Simulation summary

Task: estimate the SevenNet-l3i5 (machine-learned potential) result for NbCo2Ni (#166) (remark: without LO-TO splitting).
Answer: top optical phonon 258 cm⁻¹

Q: What does PET-OMAD-S+D3(BJ) (machine-learned potential) give for AlPSe3 (#146) (remark: without LO-TO splitting)?
A: The top optical phonon is 400 cm⁻¹.

Task: estimate the GGA-PBEsol result for TaNi (#129) (remark: without LO-TO splitting).
Answer: top optical phonon 226 cm⁻¹

Task: estimate the SevenNet-0 (machine-learned potential) result for Mg2Sc2Ir4B (#139) (remark: without LO-TO splitting).
Answer: top optical phonon 518 cm⁻¹

Q: What does MACE-MPA-0 (machine-learned potential) give for Mg8Au3Sn2 (#65) (remark: without LO-TO splitting)?
A: The top optical phonon is 241 cm⁻¹.

Q: What does Stillinger-Weber (force field) give for Cd2ZnS2Te (Cm) (remark: without LO-TO splitting)?
A: The top optical phonon is 423 cm⁻¹.

Task: estimate the rVV10 result for Te2As2Se (#166) (remark: without LO-TO splitting).
Answer: top optical phonon 203 cm⁻¹

Q: What does PET-MAD-S 1.6 (machine-learned potential) give for InAl2NAs2 (Cm) (remark: without LO-TO splitting)?
A: The top optical phonon is 645 cm⁻¹.

Q: What does PET-MAD-S 1.6+D3(BJ) (machine-learned potential) give for SrBe2P2 (#139) (remark: without LO-TO splitting)?
A: The top optical phonon is 590 cm⁻¹.

Task: estimate the PET-MAD-S 1.6 (machine-learned potential) result for WRuB4 (#187) (remark: without LO-TO splitting).
Answer: top optical phonon 760 cm⁻¹

Q: What does GGA-PBEsol give for FeCo4Pt5 (#47) (remark: without LO-TO splitting)?
A: The top optical phonon is 242 cm⁻¹.

Task: estimate the GGA-PBEsol result for Ag8Sb (I4/mmm) (remark: without LO-TO splitting).
Answer: top optical phonon 151 cm⁻¹

Task: estimate the MACE-MPA-0 (machine-learned potential) result for In5P4Sb (#44) (remark: without LO-TO splitting).
Answer: top optical phonon 318 cm⁻¹

Q: What does GGA-PBEsol give for CdHg2STe2 (#36) (remark: without LO-TO splitting)?
A: The top optical phonon is 267 cm⁻¹.

Q: What does MACE-MPA-0 (machine-learned potential) give for RhCu4Zn5 (#123) (remark: without LO-TO splitting)?
A: The top optical phonon is 189 cm⁻¹.

Task: estimate the GGA-PBEsol result for Co2PdNi2 (#139) (remark: without LO-TO splitting).
Answer: top optical phonon 280 cm⁻¹

Task: estimate the GGA-PBEsol result for Au6Ag5In (Immm) (remark: without LO-TO splitting).
Answer: top optical phonon 160 cm⁻¹

Q: What does PET-OMAD-S (machine-learned potential) give for ZrRhAu (#107) (remark: without LO-TO splitting)?
A: The top optical phonon is 177 cm⁻¹.

Q: What does PET-OMAD-S (machine-learned potential) give for Ba3Sr3Mg2 (Immm) (remark: without LO-TO splitting)?
A: The top optical phonon is 160 cm⁻¹.

Task: estimate the GGA-PBEsol result for Zr3Cr2N5 (C2/m) (remark: without LO-TO splitting).
Answer: top optical phonon 625 cm⁻¹

Q: What does GGA-PBEsol give for TiFeCuAl (#216) (remark: without LO-TO splitting)?
A: The top optical phonon is 325 cm⁻¹.

Q: What does r²SCAN give for TiVN (#156) (remark: without LO-TO splitting)?
A: The top optical phonon is 595 cm⁻¹.

Task: estimate the GGA-PBEsol result for Ca2Ni (Pnma) (remark: without LO-TO splitting).
Answer: top optical phonon 229 cm⁻¹

Q: What does GGA-PBEsol give for Ba2SeH2 (P-3m1) (remark: without LO-TO splitting)?
A: The top optical phonon is 737 cm⁻¹.

Task: estimate the GGA-PBEsol result for PdNiCuIn2 (#156) (remark: without LO-TO splitting).
Answer: top optical phonon 246 cm⁻¹

Q: What does GGA-PBEsol give for AuCu3Sn2Bi2 (P3m1) (remark: without LO-TO splitting)?
A: The top optical phonon is 227 cm⁻¹.

Task: estimate the MACE-MPA-0 (machine-learned potential) result for MgPd2Cu (Fm-3m) (remark: without LO-TO splitting).
Answer: top optical phonon 266 cm⁻¹

Q: What does GGA-PBEsol give for Mg3Y3AuCu2 (P-62m) (remark: without LO-TO splitting)?
A: The top optical phonon is 281 cm⁻¹.

Task: estimate the MACE-MPA-0 (machine-learned potential) result for Pd2Zn5 (#127) (remark: without LO-TO splitting).
Answer: top optical phonon 209 cm⁻¹

Task: estimate the MACE-MPA-0 (machine-learned potential) result for Ti3Mo2Co (P4/mmm) (remark: without LO-TO splitting).
Answer: top optical phonon 265 cm⁻¹

Task: estimate the PET-OMat-S (machine-learned potential) result for TaNbNi2Al4 (Cm) (remark: without LO-TO splitting).
Answer: top optical phonon 369 cm⁻¹

Q: What does PET-OMAD-S (machine-learned potential) give for PdCuIn4 (I422) (remark: without LO-TO splitting)?
A: The top optical phonon is 189 cm⁻¹.